{"formula": "TiCr3Al2", "sg": "P4/mmm", "xc": "DFT-r2SCAN", "remark": "doubtful", "density of states within about 0.2 eV of the Fermi energy [states/eV per atom]": 0.527, "spin polarization around the Fermi energy [%]": -70.31, "G_Hill [GPa]": 95.58, "polycrystalline Young's modulus (Hill) [GPa]": 227.7, "elastic stiffness c11 [GPa]": 211.2, "elastic stiffness c12 [GPa]": 75.89}
{"formula": "Mg2AuIn", "sg": "Cmmm", "xc": "DFT-r2SCAN", "volume per atom [Å³/atom]": 19.7}